When cubic strontium titanate is calculated with PET-OMAD-S (machine-learned potential), the lowest ω_opt(Γ) (< 0 if imaginary) is -61.19 cm^-1.
When ZrAlB4 (Pmmm) is calculated with PET-OMat-S (machine-learned potential), the lowest ω_opt(Γ) (< 0 if imaginary) is 109.6 cm^-1.
We ran PET-OMAD-S (machine-learned potential) on a sheet of InSbSeTe2 and found that its lowest ω_opt(Γ) (< 0 if imaginary) is 33.74 cm^-1.
When LuGa3 (Pm-3m) is calculated with DFT (r2SCAN), the lowest ω_opt(Γ) (< 0 if imaginary) is 89.03 cm^-1.
When SnGe3 (P-4m2) is calculated with DFT (r2SCAN), the lowest ω_opt(Γ) (< 0 if imaginary) is 66.89 cm^-1.
We ran DFT (PBEsol) on NaSbO3 (sodium antimonate) (P4/mbm) and found that its lowest ω_opt(Γ) (< 0 if imaginary) is 103.1 cm^-1 and its ε∞ (isotropic average) is 4.484.
When In6P5As (Pmm2) is calculated with PET-OMat-S (machine-learned potential), the lowest ω_opt(Γ) (< 0 if imaginary) is 45.33 cm^-1.
When Ti3W3Al2C4 (P3m1) is calculated with PET-OMAD-S (machine-learned potential), the lowest ω_opt(Γ) (< 0 if imaginary) is 54.69 cm^-1.
When Heusler LiAg2In (Fm-3m) is calculated with DFT (r2SCAN), the lowest ω_opt(Γ) (< 0 if imaginary) is 87.10 cm^-1.
We ran rVV10 on orthorhombic silicon disulfide and found that its lowest ω_opt(Γ) (< 0 if imaginary) is 82.02 cm^-1.
We ran PW91 on tetragonal TaRu and found that its lowest ω_opt(Γ) (< 0 if imaginary) is 126.0 cm^-1.
We ran GFN1-xTB (tight binding) on InGaAl8P10 (Cm) and found that its lowest ω_opt(Γ) (< 0 if imaginary) is 54.31 cm^-1.
When Pd6Ge2Si (P-6) is calculated with MACE-MPA-0 (machine-learned potential), the lowest ω_opt(Γ) (< 0 if imaginary) is 29.27 cm^-1.
When CdHgI4 (P-4m2) is calculated with PBE+D3(BJ), the lowest ω_opt(Γ) (< 0 if imaginary) is 16.73 cm^-1, the ε∞ (isotropic average) is 5.349 and the n_avg (long-wavelength limit, mean over directions) is 2.313.
When HfZr (P-6m2) is calculated with DFT (PBEsol), the lowest ω_opt(Γ) (< 0 if imaginary) is 80.56 cm^-1.
When In2GaP3 (Imm2) (-1.6% uniaxial strain along [001]) is calculated with DFT (PBEsol), the lowest ω_opt(Γ) (< 0 if imaginary) is 67.34 cm^-1.
We ran SevenNet-0 (machine-learned potential) on Mg2SnGeO6 (R3) (P = 2 GPa) and found that its lowest ω_opt(Γ) (< 0 if imaginary) is 160.9 cm^-1.
We ran DFT (PBEsol) on SnO2 (tin dioxide) (P42/mnm) (with the lattice vectors of WO2) and found that its lowest ω_opt(Γ) (< 0 if imaginary) is -91.06 cm^-1.
When BAlAsSb (Pmm2) is calculated with MACE-MPA-0 (machine-learned potential), the lowest ω_opt(Γ) (< 0 if imaginary) is 85.16 cm^-1.
When Zr2MoN3 (Immm) is calculated with MACE-MPA-0 (machine-learned potential), the lowest ω_opt(Γ) (< 0 if imaginary) is -92.42 cm^-1.
When LiGaSiO4 (C2/m) (P = 12 GPa) is calculated with DFT (PBEsol), the lowest ω_opt(Γ) (< 0 if imaginary) is 118.3 cm^-1, the ε∞ (isotropic average) is 3.410 and the n_avg (long-wavelength limit, mean over directions) is 1.847.
When cubic K2AgSbCl6 (P = 1 GPa) is calculated with PET-OMat-S (machine-learned potential), the lowest ω_opt(Γ) (< 0 if imaginary) is -64.41 cm^-1.
When ScBi2AlO6 (R3) is calculated with MACE-MPA-0 (machine-learned potential), the lowest ω_opt(Γ) (< 0 if imaginary) is 104.0 cm^-1.
We ran MACE-MPA-0 (machine-learned potential) on NbP (niobium phosphide) (P63/mmc) and found that its lowest ω_opt(Γ) (< 0 if imaginary) is 99.10 cm^-1.